DFT results

| compound | space group | case | theory | remark | result |
|---|---|---|---|---|---|
| Ru | P6_3/mmc | ordered alloy formed by replacing 1 out of every 16 Ru atoms with In, neutral Ru15In supercell, space group P-6m2, uniaxial tension along [0001], all other stress components relaxed | r²SCAN | run without spin, though a magnetic state lies lower at the highest stress | transverse strain (along [2-1-10], at 1% tensile strain) -0.3 %; transverse strain (along [2-1-10], at 2.5% tensile strain) -0.6 %; transverse strain (along [2-1-10], at 5% tensile strain) -1.1 %; transverse strain (along [2-1-10], at 7.5% tensile strain) -1.5 %; transverse strain (along [2-1-10], at 10% tensile strain) -2.0 %; transverse strain (along [2-1-10], at 12.5% tensile strain) -2.4 % |
| tin sulfide (SnS2) | P-3m1 | 1T, tension along [2-1-10], other stresses relaxed | r²SCAN+rVV10 | past the first instability in r2SCAN+rVV10 | transverse strain (along [01-10], at 32.5% tensile strain) -6.5 %; transverse strain (along [01-10], at 35% tensile strain) -6.7 % |
| tungsten sulfide (WS2) | P6_3/mmc | 2H, uniaxial tensile stress along [2-1-10] | r²SCAN+rVV10 | the structure may change to another form before the highest stress | transverse strain (along [0001], at 15.3% tensile strain) -2.9 %; transverse strain (along [0001], at 15.6% tensile strain) -3.0 %; transverse strain (along [0001], at 15.9% tensile strain) -3.1 %; transverse strain (along [0001], at 16.2% tensile strain) -4.2 %; transverse strain (along [0001], at 16.6% tensile strain) -4.2 %; transverse strain (along [0001], at 16.9% tensile strain) -4.8 % |
| W | Im-3m | ordered alloy formed by replacing 1 out of every 16 W atoms with Pb, uncharged W15Pb ordered cell, symmetry Pm-3m, pulled along [100] under uniaxial stress | r²SCAN | - | transverse strain (along [010], at 1% tensile strain) -0.3 %; transverse strain (along [010], at 2.5% tensile strain) -0.8 %; transverse strain (along [010], at 5% tensile strain) -1.5 %; transverse strain (along [010], at 7.5% tensile strain) -2.3 %; transverse strain (along [010], at 10% tensile strain) -3.1 %; transverse strain (along [010], at 12.5% tensile strain) -4.0 % |
| Mo | Im-3m | ordered alloy formed by replacing 1 out of every 16 Mo atoms with Hf, uncharged Mo15Hf ordered cell, symmetry Pm-3m, pulled along [100] under uniaxial stress | r²SCAN | - | transverse strain (perpendicular to the load and to [010], at 13.4% tensile strain) -3.5 %; transverse strain (perpendicular to the load and to [010], at 15% tensile strain) -4.1 %; transverse strain (perpendicular to the load and to [010], at 17.5% tensile strain) -4.9 % |
| titanium nitride (TiN) | Fm-3m | ordered alloy formed by replacing 1 out of every 8 Ti atoms with Cu, neutral Ti7CuN8 supercell, space group R3m, uniaxial tension along [100], all other stress components relaxed | r²SCAN | the cell distorts with no load, and only one orientation of that was followed | transverse strain (along [011], at 9.4% tensile strain) -1.9 %; transverse strain (along [011], at 10% tensile strain) -2.0 % |
| TiO2 | I41/amd | anatase structure, in tension along [110], other stresses relaxed | r²SCAN | past the first instability in r2SCAN | transverse strain (perpendicular to the load and to [001], at 7.5% tensile strain) -2.9 %; transverse strain (perpendicular to the load and to [001], at 10% tensile strain) -3.8 %; transverse strain (perpendicular to the load and to [001], at 12.5% tensile strain) -4.6 %; transverse strain (perpendicular to the load and to [001], at 15% tensile strain) -5.3 %; transverse strain (perpendicular to the load and to [001], at 17.5% tensile strain) -5.9 %; transverse strain (perpendicular to the load and to [001], at 20% tensile strain) -6.5 % |
| intermetallic TaAl3 | I4/mmm | D0₂₂, uniaxial tension along [101], other stresses relaxed | r²SCAN | - | transverse strain (along [010], at 15% tensile strain) -4.5 %; transverse strain (along [010], at 17.5% tensile strain) -6.0 %; transverse strain (along [010], at 20% tensile strain) -8.4 % |
| intermetallic PtAl2 | Fm-3m | fluorite structure, [100] tension superimposed on a constant hydrostatic tension of 2 GPa, other stress components relaxed, stress and strain relative to the hydrostatic state | r²SCAN | past the first instability in r2SCAN | transverse strain (perpendicular to the load and to [010], at 40% tensile strain) -10.5 %; transverse strain (perpendicular to the load and to [010], at 42.5% tensile strain) -10.8 %; transverse strain (perpendicular to the load and to [010], at 45% tensile strain) -11.0 %; transverse strain (perpendicular to the load and to [010], at 47.5% tensile strain) -11.3 %; transverse strain (perpendicular to the load and to [010], at 50% tensile strain) -11.5 %; transverse strain (perpendicular to the load and to [010], at 52.5% tensile strain) -11.7 % |
| Al3Sc | Pm-3m | L12 structure, in tension along [211], other stresses relaxed | r²SCAN | past the first instability in r2SCAN | transverse strain (perpendicular to the load and to [01-1], at 17.5% tensile strain) -3.4 %; transverse strain (perpendicular to the load and to [01-1], at 20% tensile strain) -3.8 %; transverse strain (perpendicular to the load and to [01-1], at 22.5% tensile strain) -4.3 %; transverse strain (perpendicular to the load and to [01-1], at 25% tensile strain) -4.9 %; transverse strain (perpendicular to the load and to [01-1], at 27.5% tensile strain) -5.6 % |
| intermetallic CoAl | Pm-3m | tensile loading in the [221] direction, uniaxial stress state | r²SCAN | run without spin, though a magnetic state lies lower at the highest stress | transverse strain (along [1-10], at 15% tensile strain) -1.7 % |
| IrSi | Pnma | MnP-type structure, axes b < a < c, in tension along [010], other stresses relaxed | r²SCAN | - | transverse strain (along [100], at 1% tensile strain) -0.2 %; transverse strain (along [100], at 2.5% tensile strain) -0.5 %; transverse strain (along [100], at 5% tensile strain) -1.1 %; transverse strain (along [100], at 7.5% tensile strain) -1.6 %; transverse strain (along [100], at 10% tensile strain) -2.1 %; transverse strain (along [100], at 12.5% tensile strain) -2.5 % |
| hafnium carbide (HfC) | Fm-3m | tensile loading in the [110] direction, uniaxial stress state | r²SCAN | - | transverse strain (along [001], at 1% tensile strain) -0.2 %; transverse strain (along [001], at 2.5% tensile strain) -0.4 %; transverse strain (along [001], at 5% tensile strain) -0.8 %; transverse strain (along [001], at 7.5% tensile strain) -1.3 %; transverse strain (along [001], at 10% tensile strain) -1.7 %; transverse strain (along [001], at 12.5% tensile strain) -2.2 % |
| intermetallic CoFe | Pm-3m | tensile loading in the [110] direction, uniaxial stress state | GGA-PBEsol | - | transverse strain (perpendicular to the load and to [001], at 1% tensile strain) 0.1 %; transverse strain (perpendicular to the load and to [001], at 2.5% tensile strain) 0.1 %; transverse strain (perpendicular to the load and to [001], at 5% tensile strain) 0.3 %; transverse strain (perpendicular to the load and to [001], at 7.5% tensile strain) 0.3 %; transverse strain (perpendicular to the load and to [001], at 10% tensile strain) 0.3 %; transverse strain (perpendicular to the load and to [001], at 12.5% tensile strain) 0.3 % |
| ZrN | Fm-3m | under a constant hydrostatic pressure of 4 GPa, in tension along [100], other stresses relaxed, stress and strain counted from the hydrostatic state | r²SCAN | - | transverse strain (along [010], at 1% tensile strain) -0.2 %; transverse strain (along [010], at 2.5% tensile strain) -0.4 %; transverse strain (along [010], at 5% tensile strain) -0.8 %; transverse strain (along [010], at 7.5% tensile strain) -1.1 % |
| platinum silicide (PtSi) | Pnma | isostructural with MnP, axes chosen so that b < a < c, pulled parallel to [010], only the axial stress nonzero | r²SCAN | in r2SCAN the structure is unstable, or nearly so, even before it's strained | transverse strain (along [100], at 1% tensile strain) -0.3 %; transverse strain (along [100], at 2.5% tensile strain) -0.7 %; transverse strain (along [100], at 5% tensile strain) -1.3 %; transverse strain (along [100], at 7.5% tensile strain) -1.7 %; transverse strain (along [100], at 10% tensile strain) -2.0 %; transverse strain (along [100], at 12.5% tensile strain) -2.1 % |
| Cu | Fm-3m | ordered alloy formed by replacing 1 out of every 16 Cu atoms with Al, Cu15Al (neutral, Im-3m), loaded in tension along [110] with the transverse and shear stresses relaxed | r²SCAN | - | transverse strain (perpendicular to the load and to [001], at 1% tensile strain) 0.2 %; transverse strain (perpendicular to the load and to [001], at 2.5% tensile strain) 0.5 %; transverse strain (perpendicular to the load and to [001], at 5% tensile strain) 1.1 %; transverse strain (perpendicular to the load and to [001], at 6.2% tensile strain) 1.5 %; transverse strain (perpendicular to the load and to [001], at 6.9% tensile strain) 1.8 %; transverse strain (perpendicular to the load and to [001], at 7.5% tensile strain) 2.0 % |
| Ge3N4 | P6_3/m | β-Si3N4 structure, uniaxial tensile stress along [2-1-10] | r²SCAN | - | transverse strain (perpendicular to the load and to [0001], at 1% tensile strain) -0.5 %; transverse strain (perpendicular to the load and to [0001], at 2.5% tensile strain) -1.2 %; transverse strain (perpendicular to the load and to [0001], at 5% tensile strain) -2.3 %; transverse strain (perpendicular to the load and to [0001], at 7.5% tensile strain) -3.5 %; transverse strain (perpendicular to the load and to [0001], at 10% tensile strain) -4.6 %; transverse strain (perpendicular to the load and to [0001], at 12.5% tensile strain) -5.6 % |
| InAs | F-43m | under a constant hydrostatic pressure of 4 GPa, in tension along [100], other stresses relaxed, stress and strain counted from the hydrostatic state | r²SCAN | past the first instability in r2SCAN | transverse strain (along [010], at 22.5% tensile strain) -6.7 %; transverse strain (along [010], at 25% tensile strain) -7.3 %; transverse strain (along [010], at 27.5% tensile strain) -8.0 %; transverse strain (along [010], at 30% tensile strain) -8.9 %; transverse strain (along [010], at 32.5% tensile strain) -9.8 %; transverse strain (along [010], at 35% tensile strain) -11.2 % |
| cadmium telluride (CdTe) | F-43m | under uniaxial compression along [100], all other stress components relaxed | r²SCAN | - | transverse strain (perpendicular to the load and to [010], at 24% compressive strain) 10.4 %; transverse strain (perpendicular to the load and to [010], at 26% compressive strain) 11.2 %; transverse strain (perpendicular to the load and to [010], at 28% compressive strain) 12.0 % |
| hafnium nitride (HfN) | Fm-3m | tensile loading in the [110] direction, uniaxial stress state | r²SCAN | past the first instability in r2SCAN | transverse strain (along [001], at 35% tensile strain) -5.6 %; transverse strain (along [001], at 37.5% tensile strain) -6.0 %; transverse strain (along [001], at 40% tensile strain) -6.3 %; transverse strain (along [001], at 42.5% tensile strain) -6.5 %; transverse strain (along [001], at 45% tensile strain) -6.8 % |
| lanthanum oxide (La2O3) | P-3m1 | A-type, tensile loading along [2-1-10], other stresses relaxed | r²SCAN | past the first instability in r2SCAN | transverse strain (along [01-10], at 7.5% tensile strain) -3.6 %; transverse strain (along [01-10], at 10% tensile strain) -4.4 %; transverse strain (along [01-10], at 12.5% tensile strain) -5.1 %; transverse strain (along [01-10], at 15% tensile strain) -5.6 %; transverse strain (along [01-10], at 17.5% tensile strain) -6.1 %; transverse strain (along [01-10], at 20% tensile strain) -6.5 % |
| Ni | Fm-3m | tensile loading in the [100] direction, uniaxial stress state | GGA-PBEsol | past the first instability in PBEsol | transverse strain (along [010], at 15% tensile strain) -3.8 %; transverse strain (along [010], at 17.5% tensile strain) -4.3 %; transverse strain (along [010], at 20% tensile strain) -4.8 %; transverse strain (along [010], at 22.5% tensile strain) -5.1 %; transverse strain (along [010], at 25% tensile strain) -5.4 %; transverse strain (along [010], at 27.5% tensile strain) -5.7 % |
| SiO2 | P4_2/mnm | rutile structure, uniaxial tensile stress along [110] | r²SCAN | past the first instability in r2SCAN | transverse strain (along [001], at 5% tensile strain) -1.2 %; transverse strain (along [001], at 7.5% tensile strain) -1.8 %; transverse strain (along [001], at 10% tensile strain) -2.3 %; transverse strain (along [001], at 12.5% tensile strain) -2.7 %; transverse strain (along [001], at 15% tensile strain) -3.1 %; transverse strain (along [001], at 17.5% tensile strain) -3.5 % |
| niobium nitride (NbN) | Fm-3m | stretched along [100] with all other stress components relaxed to a constant 8 GPa hydrostatic pressure, stress and strain in excess of their hydrostatic values | r²SCAN | in r2SCAN the structure is unstable, or nearly so, even before it's strained | transverse strain (perpendicular to the load and to [010], at 1% tensile strain) -0.2 %; transverse strain (perpendicular to the load and to [010], at 2.5% tensile strain) -0.4 %; transverse strain (perpendicular to the load and to [010], at 5% tensile strain) -0.8 %; transverse strain (perpendicular to the load and to [010], at 7.5% tensile strain) -1.3 %; transverse strain (perpendicular to the load and to [010], at 10% tensile strain) -1.7 %; transverse strain (perpendicular to the load and to [010], at 12.5% tensile strain) -2.0 % |
| zinc oxide (ZnO) | P6_3mc | wurtzite-type, uniaxial tension along [0001] superimposed on a constant 4 GPa hydrostatic pressure, other stresses relaxed, stress and strain excluding the hydrostatic preload | r²SCAN | - | transverse strain (perpendicular to the load and to [2-1-10], at 1% tensile strain) -0.4 %; transverse strain (perpendicular to the load and to [2-1-10], at 2.5% tensile strain) -0.9 %; transverse strain (perpendicular to the load and to [2-1-10], at 5% tensile strain) -1.8 %; transverse strain (perpendicular to the load and to [2-1-10], at 7.5% tensile strain) -2.6 %; transverse strain (perpendicular to the load and to [2-1-10], at 10% tensile strain) -3.3 %; transverse strain (perpendicular to the load and to [2-1-10], at 12.5% tensile strain) -4.0 % |
| SiC | P6_3mc | B4 structure, tensile axis ∥ [0001], uniaxial stress state | r²SCAN | - | transverse strain (perpendicular to the load and to [2-1-10], at 1% tensile strain) -0.1 %; transverse strain (perpendicular to the load and to [2-1-10], at 2.5% tensile strain) -0.2 %; transverse strain (perpendicular to the load and to [2-1-10], at 5% tensile strain) -0.3 %; transverse strain (perpendicular to the load and to [2-1-10], at 7.5% tensile strain) -0.3 %; transverse strain (perpendicular to the load and to [2-1-10], at 10% tensile strain) -0.4 %; transverse strain (perpendicular to the load and to [2-1-10], at 12.5% tensile strain) -0.4 % |
| Ga2O3 | C2/m | β-gallia-type structure, axes b < c < a, β = 104°, in compression along [001], other stresses relaxed | r²SCAN | past the first instability in r2SCAN | transverse strain (along [010], at 24% compressive strain) -0.8 %; transverse strain (along [010], at 24.2% compressive strain) -0.9 %; transverse strain (along [010], at 24.5% compressive strain) -0.8 %; transverse strain (along [010], at 25% compressive strain) -0.9 %; transverse strain (along [010], at 25.5% compressive strain) -1.2 %; transverse strain (along [010], at 26% compressive strain) -1.8 % |
| intermetallic TiAl | P4/mmm | L1_0 structure under a constant hydrostatic tension of 2 GPa, uniaxial tension along [001] with the other stresses relaxed, stress and strain measured from the hydrostatic state | r²SCAN | past the first instability in r2SCAN | transverse strain (along [100], at 5% tensile strain) -1.4 %; transverse strain (along [100], at 7.5% tensile strain) -2.1 %; transverse strain (along [100], at 10% tensile strain) -2.7 %; transverse strain (along [100], at 12.5% tensile strain) -3.2 %; transverse strain (along [100], at 15% tensile strain) -3.7 %; transverse strain (along [100], at 17.5% tensile strain) -4.0 % |
| gallium nitride (GaN) | P6_3mc | ordered alloy formed by replacing 1 out of every 8 Ga atoms with Mg, wurtzite phase, neutral Ga7MgN8 cell with P3m1 symmetry, under uniaxial tensile stress in the [0001] direction | r²SCAN | run without spin, though a magnetic state lies lower at the highest stress | transverse strain (along [2-1-10], at 13.6% tensile strain) -1.7 %; transverse strain (along [2-1-10], at 15% tensile strain) -1.7 % |
| tungsten silicide (WSi2) | I4/mmm | C11b, tension ∥ [111], all other σij = 0 | r²SCAN | past the first instability in r2SCAN | transverse strain (along [1-10], at 19.7% tensile strain) -3.0 %; transverse strain (along [1-10], at 20% tensile strain) -3.1 % |